Calculated properties

| formula | case | theory | remark | result |
|---|---|---|---|---|
| SiO<sub>2</sub> (amorphous, 4.1 surface F per nm²) | reaction aniline → NHPh* + H* (by N-H scission, opening one of the surface's Si-O bonds), in-plane cell area 1.45 nm² | r²SCAN+rVV10 | this method missed its lab check on barriers; one patch of a glass that a learned potential made; the slab has a lower form | energy barrier with respect to the adsorbed state 1.41 eV; transition-state level, with the zero of energy at the separated reactants 0.71 eV |
| otherwise H-covered Si(001)-2×1, with its top two layers of Ge | reaction Cl* + H* → HCl(g) (recombinative desorption) at neighbouring atoms of two dimers in one row (Ge-Cl and Ge-H), in-plane supercell area 2.36 nm² | HSE06-D3(BJ)//r²SCAN+rVV10 with a ωB97M-V cluster correction | r2SCAN+rVV10 missed its lab check on barriers; the saddle may be that of another motion | reaction barrier 2.11 eV; energy barrier of the reverse surface reaction, from adsorbed products 0.01 eV; effective energy barrier including the desorption step (largest climb from any state to any later state) 2.51 eV |
| Si(100)-(2×1) with one Si–NH<sub>2</sub> and one Si–H on every dimer (same-side NH<sub>2</sub> ordering along the row) | reaction N-H* + BCl3 → N-BCl2* + HCl (first ligand exchange), A<sub>cell</sub> = 1.18 nm² | HSE06-D3(BJ)//r²SCAN+rVV10 with a CCSD(T) cluster correction | r2SCAN+rVV10 missed its lab check on barriers | ΔE‡ relative to the adsorbed reactants 0.48 eV; energy of the activated complex with the isolated reactants taken as zero -1.10 eV; reverse barrier (from an intermediate) 0.42 eV; overall E<sub>a</sub> (max. rise from any state to a later state, incl. desorption) 0.85 eV |
| Ru(0001) with 1 ML of H in fcc hollow sites | reaction aniline → C6H6N* + H* (by C-H scission), in-plane cell area 1.01 nm² | optB88-vdW//r²SCAN+rVV10 | r2SCAN+rVV10 missed its lab check on barriers | energy barrier with respect to the adsorbed state 2.33 eV; transition-state level, with the zero of energy at the separated reactants 1.51 eV |
| amorphous Si<sub>3</sub>N<sub>4</sub> with 4.3 NH<sub>2</sub> and 4.3 NH per 100 Å² of surface | reaction C7H5O2* + H* → PhCOOH at a full inhibitor layer of benzoic acid (bound by PhCOOH + NH2* → C7H5O2* + NH3; 4.3 per nm²), in-plane cell area 1.16 nm² | rev-vdW-DF2//r²SCAN+rVV10 | r2SCAN+rVV10 missed its lab check on layers' densities and losses; its edge-sharing tetrahedra may be unusually reactive; one patch of a glass that a learned potential made; the saddle may be that of another motion; the slab has a lower form | activation energy barrier 2.26 eV |
| GaN(10-10) surface without adsorbates | reaction B(C2H5)3(g) → B(C2H5)2* + C2H5* (dissociative adsorption; B(C2H5)2 goes to the N atom and C2H5 to the Ga atom) at two top atoms that surface each other across a trough (bare Ga and bare N), in-plane supercell area 1.32 nm² | r²SCAN+rVV10 | this method missed its lab check on barriers | activation energy with respect to the adsorbed reactant 0.55 eV; ΔE‡ measured from the infinitely separated reactants -1.09 eV; energy barrier of the reverse step 0.79 eV; overall reaction barrier, maximum energy rise from any state to a subsequent state 0.55 eV |
| clean (001)-oriented Si<sub>0.75</sub>Ge<sub>0.25</sub> surface with a 2×1 surface unit cell | reaction SiH2Cl2(g) → SiHCl2* + H* (dissociative adsorption) at the two atoms of one dimer (bare Si and bare Si), in-plane supercell area 2.41 nm² | r²SCAN+rVV10 | this method missed its lab check on barriers; one random arrangement of the alloy | activation energy with respect to the adsorbed reactant 0.20 eV; ΔE‡ measured from the infinitely separated reactants -0.24 eV; energy barrier of the reverse step 2.11 eV; overall reaction barrier, maximum energy rise from any state to a subsequent state 0.20 eV |
| hydroxyl-terminated α-Al<sub>2</sub>O<sub>3</sub>(0001), 15.3 bridging OH per nm² | reaction Ru(chd)(CO)3 → Ru(chd)(CO)2* + CO (neutral ligand's displacement; chd = 1,3-cyclohexadiene), in-plane supercell area 1.37 nm² | ωB97M-V//r²SCAN+rVV10 | not checked against measurements; a higher saddle may lie on the way; a lower path may exist; the saddle may be that of another motion | activation energy with respect to the adsorbed reactant 1.94 eV; ΔE‡ measured from the infinitely separated reactants 1.14 eV; energy barrier of the reverse surface reaction, from adsorbed products 0.23 eV; effective energy barrier including the desorption step (largest climb from any state to any later state) 1.96 eV |
| amorphous Ta<sub>2</sub>O<sub>5</sub> surface with an OH density of 4.7 nm⁻² | reaction OH* + AcOH → OAc* + H2O (AcOH = acetic acid), in-plane cell area 1.27 nm² | HSE06-D3(BJ)//r²SCAN+rVV10 | r2SCAN+rVV10 missed its lab check on barriers; an approximate top, which may be no true saddle; one patch of a glass that a learned potential made; the slab has a lower form | energy barrier with respect to the adsorbed state 0.44 eV; transition-state level, with the zero of energy at the separated reactants -1.07 eV |
| otherwise H-passivated Si(001)-2×1 surface | reaction Si2H6(g) → SiH3* + SiH3* (dissociative adsorption; SiH3 goes to the Si atom and SiH3 to the C atom) at the two atoms of one dimer (bare Si and bare C), in-plane supercell area 2.36 nm² | ωB97M-V//r²SCAN+rVV10 with a CCSD(T) cluster correction | r2SCAN+rVV10 missed its lab check on barriers | activation energy with respect to the adsorbed reactant 0.68 eV; ΔE‡ measured from the infinitely separated reactants 0.12 eV; energy barrier of the reverse step 2.87 eV; overall reaction barrier, maximum energy rise from any state to a subsequent state 0.68 eV |
| fluorosilicate glass (SiOF) with 7% F (modelled as Si36F8O68) | reaction Si-O + H2O → Si-OH + H-O of one molecule with one Si-O bond, at the bond with the lowest transition state found | r²SCAN+rVV10 | barely checked against measurements; the glass is a bond-switching model; probably about 0.2 eV too low, to judge by coupled cluster on molecules | activation barrier ΔE‡ referenced to the molecule's most stable precursor state at the bond 0.89 eV |
| clean TiN(100) surface | reaction [C4H9O3P]H* + Hf(NMe2)4 → [C4H9O3P]Hf(NMe2)3* + HNMe2 (Hf(NMe2)4 = tetrakis(dimethylamido)hafnium) at a full inhibitor layer of butylphosphonic acid (bound by BuPO3H2 → PC4H10O3* + ½ H2; 5.6 per nm²), in-plane cell area 1.78 nm² | r²SCAN+rVV10 | not checked against measurements; from a constrained structure, not a true saddle; its electronic state is in doubt | energy barrier with respect to the adsorbed state 6.51 eV |